DFT results

| crystal | space group | system | method | remark | result |
|---|---|---|---|---|---|
| 3C-carborundum | F-43m | Li interstitial defect (Li_i), charge state +1, free-carrier scattering neglected, defect concentration 1 × 10²⁰ cm⁻³ | r2SCAN + T-matrix and Boltzmann transport | this method missed its lab check on dopants that give free carriers; the defect's scattering is probably a little low | average rate of phonon scattering by defects at 2 THz 0.037 ns⁻¹; average rate of phonon scattering by defects at 3 THz 0.21 ns⁻¹; average rate of phonon scattering by defects at 4 THz 0.71 ns⁻¹; average rate of phonon scattering by defects at 6 THz 3.8 ns⁻¹; average rate of phonon scattering by defects at 8 THz 18 ns⁻¹; average rate of phonon scattering by defects at 12 THz 65 ns⁻¹ |
| wurtzite BeO | P63mc | Ga on Be's site, charge +1, no free-carrier scattering, 1e20 defects/cm³ | r2SCAN + T-matrix and Boltzmann transport | this method missed its lab check on dopants that give free carriers; the defect's scattering is probably a little low | average rate of phonon scattering by defects at 3 THz 5.5 ns⁻¹; average rate of phonon scattering by defects at 4 THz 45 ns⁻¹; average rate of phonon scattering by defects at 6 THz 320 ns⁻¹; average rate of phonon scattering by defects at 8 THz 90 ns⁻¹; average rate of phonon scattering by defects at 12 THz 71 ns⁻¹; average rate of phonon scattering by defects at 16 THz 78 ns⁻¹ |
| alpha-gallia | R-3c | P atom occupying an O lattice site (P_O), charge state -1, free-carrier scattering neglected, defect concentration 1 × 10²⁰ cm⁻³ | r2SCAN + T-matrix and Boltzmann transport | this method missed its lab check on dopants that give free carriers; the defect's scattering is probably a little low | average rate of phonon scattering by defects at 1.5 THz 6.1 ns⁻¹; average rate of phonon scattering by defects at 2 THz 31 ns⁻¹; average rate of phonon scattering by defects at 3 THz 200 ns⁻¹; average rate of phonon scattering by defects at 4 THz 130 ns⁻¹; average rate of phonon scattering by defects at 6 THz 120 ns⁻¹; average rate of phonon scattering by defects at 8 THz 160 ns⁻¹ |
| wurtzite zinc(II) oxide | - | H atom occupying an O lattice site (H_O), charge state +1, free-carrier scattering neglected, defect concentration 1 × 10²⁰ cm⁻³ | HSE06 (partly with r2SCAN force constants) + T-matrix and Boltzmann transport | the same calculation in r2SCAN missed its lab check on dopants that give free carriers; the defect's scattering is probably a little low; the longest shear waves are probably too slow; rough, as an atom is too loosely held to be harmonic | average rate of phonon scattering by defects at 0.5 THz 0.11 ns⁻¹; average rate of phonon scattering by defects at 1 THz 49 ns⁻¹ |
| zinc-blende GeSi | - | Be atom occupying a Ge lattice site (Be_Ge), ordered structure, -2 charge state, defect concentration 1×10²⁰ cm⁻³, electron-phonon scattering neglected | HSE06 (partly with r2SCAN force constants) + T-matrix and Boltzmann transport | the same calculation in r2SCAN missed its lab check on dopants that give free carriers; from a small supercell, whose images affect the defect strongly; the real, disordered material conducts heat much less well | average rate of phonon scattering by defects at 0.5 THz 0.0097 ns⁻¹; average rate of phonon scattering by defects at 1 THz 0.15 ns⁻¹; average rate of phonon scattering by defects at 1.5 THz 0.73 ns⁻¹; average rate of phonon scattering by defects at 2 THz 2.3 ns⁻¹; average rate of phonon scattering by defects at 3 THz 16 ns⁻¹; average rate of phonon scattering by defects at 4 THz 58 ns⁻¹ |
| zinc-blende InP | F-43m | vacancy on In's site, charge -3, no free-carrier scattering, 1e20 defects/cm³ | HSE06 (partly with r2SCAN force constants) + T-matrix and Boltzmann transport | the same calculation in r2SCAN missed its lab check on dopants that give free carriers; the defect's scattering is probably a little low; the change in the bonds probably reaches beyond the atoms calculated; from a small supercell, whose images affect the defect strongly; a lower structure may have been missed; this charge state may not be the stable one | average rate of phonon scattering by defects at 0.5 THz 0.28 ns⁻¹; average rate of phonon scattering by defects at 1 THz 6.1 ns⁻¹; average rate of phonon scattering by defects at 1.5 THz 42 ns⁻¹; average rate of phonon scattering by defects at 2 THz 67 ns⁻¹; average rate of phonon scattering by defects at 3 THz 140 ns⁻¹ |
| magnesia (MgO) | Fm-3m | B interstitial defect (B_i), charge state +3, free-carrier scattering neglected, defect concentration 1 × 10²⁰ cm⁻³ | PBEsol (partly with r2SCAN force constants) + T-matrix and Boltzmann transport | the same calculation in r2SCAN missed its lab check on dopants that give free carriers; the defect's scattering is probably a little low | average rate of phonon scattering by defects at 2 THz 8.1 ns⁻¹; average rate of phonon scattering by defects at 3 THz 41 ns⁻¹; average rate of phonon scattering by defects at 4 THz 130 ns⁻¹; average rate of phonon scattering by defects at 6 THz 230 ns⁻¹; average rate of phonon scattering by defects at 8 THz 230 ns⁻¹; average rate of phonon scattering by defects at 12 THz 300 ns⁻¹ |
| diamond (carbon) | - | substitutional W impurity (W_C), neutral defect with 2 unpaired electrons, concentration 1 × 10²⁰ cm⁻³ | HSE06 (partly with r2SCAN force constants) + T-matrix and Boltzmann transport | the same calculation in r2SCAN missed its lab check; leaves out scattering by the defect's spin or reorientation; from a small supercell, whose images affect the defect strongly | average rate of phonon scattering by defects at 4 THz 1100 ns⁻¹; average rate of phonon scattering by defects at 6 THz 56 ns⁻¹; average rate of phonon scattering by defects at 8 THz 37 ns⁻¹; average rate of phonon scattering by defects at 12 THz 68 ns⁻¹; average rate of phonon scattering by defects at 16 THz 160 ns⁻¹; average rate of phonon scattering by defects at 24 THz 130 ns⁻¹ |